First-principles data

Q: What does DFT-r2SCAN give for NaAg₃ZrSe₄ (No. 215)?
A: The a-axis length is 6.310 Å.

Q: What does SevenNet-0 (machine-learned potential) give for Pb₃SnTeSSe₂ (No. 12) (remark: doubtful: the cell and its end members may not have kept one structure)?
A: The formation energy referenced to the R-3m phases of Pb₃SnS₂Se₂ and Pb₃SnTe₂Se₂ is 20.89 meV/atom.

Q: What does DFT-PBEsol give for Ta₂NbO₆(0 0 1) (No. 136) (13.0 Å film)?
A: The density of states N(E) averaged over approximately EF ± 0.2 eV is 0.495 states/eV per atom.

Task: estimate the DFT-HSE06 result for SrPdP (No. 198).
Answer: density of states N(E) averaged over approximately EF ± 0.4 eV 0.302 states/eV per atom

Q: What does DFT-PBEsol give for a neutral lanthanum monovacancy (next to 6 Se) in ordered La₂S₀.₅Se₂.₅ (No. 71) (30-atom cell, from the pure elements)?
A: The E_form is 8.10 eV.

Task: estimate the PET-OMat-S (machine-learned potential) result for HfZrCN(11-20) (No. 156) (6.4 Å film).
Answer: E_surf 2.31 J/m^2

Task: estimate the AM05 result for NaCu₄Se₃S (No. 156) (remark: doubtful: it includes the strain energy of another functional's geometry).
Answer: formation energy referenced to the P-3m1 phases of NaCu₄S₄ and NaCu₄Se₄ 25.95 meV/atom

Q: What does DFT-r2SCAN give for nickel substituting for boron (next to 1 As and 3 P) in B₇P₂As₃Sb₂ (No. 160) (1 in 28)?
A: The substitution energy is 0.95 eV.

Q: What does DFT-r2SCAN give for iron substituting for nickel in CoNi₂CuAl₄ (No. 166) (1 in 8)?
A: The a-axis length is 4.055 Å, the c is 19.97 Å, the average distance from the impurity site to the 14 nearest atoms is 2.635 Å and the relative variation of the volume per atom is -0.157 %.

Q: What does DFT-HSE06 give for PdTeI (No. 131)?
A: The density of states N(E) averaged over approximately EF ± 0.4 eV is 0.265 states/eV per atom.

Q: What does GAM give for a neutral tellurium monovacancy (site 4 of 9) in a sheet of ordered Hf₀.₈Zr₀.₂S₀.₂Te₁.₈ (30-atom cell, from the pure elements) (remark: doubtful: it includes the strain energy of another functional's geometry)?
A: The E_form is 1.67 eV.

Task: estimate the DFT-HSE06 result for a neutral silver monovacancy in SrMg₃Ag₂ (No. 191) (36-atom cell).
Answer: density of states N(E) averaged over approximately EF ± 0.4 eV 0.461 states/eV per atom

Task: estimate the vdW-DF-cx result for 2H-niobium disulphide.
Answer: density of states N(E) averaged over approximately EF ± 0.4 eV 0.716 states/eV per atom

Task: estimate the DFT-HSE06 result for Na₂TlSbI₆ (No. 146).
Answer: computed largest energy gap near the Fermi level 2.439 eV and computed electronic gap between occupied and empty levels 2.439 eV

Q: What does DFT-PBEsol give for Ti2Co2Cu2GaAl (P-4m2)?
A: The computed bandgap energy is 0.00 eV.

Q: What does DFT-HSE06 give for a neutral H interstitial in InGa2Al5N8 (C222) (32-atom cell)?
A: The computed largest energy gap near the Fermi level is 3.467 eV and the computed electronic gap between occupied and empty levels is 0.000 eV.